Calculated properties

formula & theory & remark & E − E(P21/c) [meV atom⁻¹] \\
\hline
anatase HfO2 & r²SCAN & doubtful: it includes the strain energy of another functional's geometry & 37.87 \\